First-principles data

Within HSE06, Zn2SF2 (P4_2/nmc) is found to have a calculated band-gap energy of 3.48 eV.
RbScZr2O2N2 (P6_3mc) was studied in r2SCAN, where its calculated band-gap energy equals 0.00 eV.
KTh2(AsO4)3 (C2/c) was studied in HSE06, where its calculated band-gap energy equals 6.19 eV.
Nb6Sb3Te11 (R3m) was studied in r2SCAN+rVV10, where its calculated band-gap energy equals 0.00 eV.
GaB4As5 (I-4) was studied in HSE06, where its calculated band-gap energy equals 1.78 eV.
Within r2SCAN+U, copper aluminum oxide (CuAl3O6) (C2) is found to have a calculated band-gap energy of 1.40 eV.
sodium copper sulfide (NaCuS2) (C2/m) was studied in HSE06, where its calculated band-gap energy equals 0.00 eV.
NaAgBeGeO4 (Pc) was studied in HSE06, where its calculated band-gap energy equals 3.17 eV.
SrLaPTe (P4/nmm) was studied in HSE06+D3, where its calculated band-gap energy equals 0.64 eV.
CdInF3 (Pnma) was studied in HSE06, where its calculated band-gap energy equals 3.23 eV.
Within HSE06, GdY2Sc3O6(O2)3 (Cm) is found to have a calculated band-gap energy of 3.88 eV.
Zn7Si3O12Te (P-43n) was studied in HSE06, where its calculated band-gap energy equals 4.20 eV.
Within HSE06, copper titanium tantalum oxide (CuTi5TaO13) (Cm) is found to have a calculated band-gap energy of 2.86 eV.
Within r2SCAN+rVV10, silver copper indium telluride (AgCuIn2Te4) (I-42m) is found to have a calculated band-gap energy of 0.22 eV.
Within HSE06, thallium molybdenum oxide (Tl2MoO4) (Fd-3m) is found to have a calculated band-gap energy of 2.56 eV.
rubidium scandium oxide (RbScO2) (P6_3/mmc) was studied in G0W0 with spin-orbit coupling, where its calculated band-gap energy equals 5.97 eV.